Computed values

| crystal | system | theory | remark | result |
|---|---|---|---|---|
| c-HfO2 (111) slab in vacuum (Fm-3m, 5 cation layers) | adsorbate density 4 H2O/44 Å² on each face | PBEsol on r²SCAN+rVV10 geometries | not checked against measurements; the film left that phase as it relaxed, and what it became depends on the search; some molecules are loosely bound and turn easily; sensitive to the arrangement of H | vacuum-level difference ΔE_vac between the two sides (absolute value) 0.06 eV |
| vacuum-separated ZrO2 (101) slab containing 5 cation planes and constructed from the tetragonal structure (space group P42/nmc) | indexed with a = 3.6 Å, b = 3.6 Å, c = 5.2 Å, coverage of 1 H2O per 45 Å² on each surface | r²SCAN on r²SCAN+rVV10 geometries | not checked against measurements; sensitive to the arrangement of H | vacuum-level difference ΔE_vac between the two sides (absolute value) 0.00 eV |
| a free-standing (101) film of 4 cation layers cut from anatase (I41/amd) TiO2 | 2×1 cell, with 1 NH3 taken up on each face per 39 Å² cell | r²SCAN on r²SCAN+rVV10 geometries | not checked against measurements; sensitive to the arrangement of H | vacuum-level difference ΔE_vac between the two sides (absolute value) 0.03 eV |
| isolated slab with 5 metal-atom layers built from bulk P21/c Hf0.5Zr0.5O2 in the (-111) orientation | alternately stacked Hf and Zr planes, NH replacing O at a coverage of 2 per 44 Å² cell on each face | LDA on r²SCAN+rVV10 geometries | not checked against measurements; sensitive to the arrangement of H | vacuum-level difference ΔE_vac between the two sides (absolute value) 0.03 eV |
| cubic MgO (210) slab model (rock salt, Fm-3m, 16 cation layers, no substrate) | cell: 2×1, cell area: 39 Å², H2O uptake: 4 per face per cell | PBEsol on r²SCAN+rVV10 geometries | not checked against measurements; sensitive to the arrangement of H | vacuum-level difference ΔE_vac between the two sides (absolute value) 0.00 eV |
| a free-standing (110) film of 4 cation layers cut from rutile (P42/mnm) GeO2 | 2×1 cell, with 1 H2O taken up on each face per 36 Å² cell | LDA on r²SCAN+rVV10 geometries | not checked against measurements; sensitive to the arrangement of H | vacuum-level difference ΔE_vac between the two sides (absolute value) 0.00 eV |
| freestanding 10-cation-layer (010) slab cleaved from bulk C2/m β-Ga2O3 | O exchanged for NH on both surfaces at 3 per 69 Å² each, indexed to lattice parameters 12.2, 3.0 and 5.8 Å | PBEsol on r²SCAN+rVV10 geometries | not checked against measurements; sensitive to the arrangement of H | vacuum-level difference ΔE_vac between the two sides (absolute value) 0.00 eV |
| free-standing α-Al2O3(0001) thin film (corundum, R-3c, 8 cation layers) | O exchanged for NH on both surfaces at 1 per 20 Å² each, indexed to lattice parameters 4.8, 4.8 and 13.0 Å | r²SCAN+rVV10 | not checked against measurements; sensitive to the arrangement of H | vacuum-level difference ΔE_vac between the two sides (absolute value) 0.01 eV; change in ionization potential relative to the bare film (from the bulk VBM, averaged over both surfaces) -0.40 eV |